When the Al-Sr pair (Al_Hf–Sr_Hf) in monoclinic hafnium oxide (P21/c) is calculated with PBE0, the metastable ε(−2/−3) − E_v is 2.35 eV.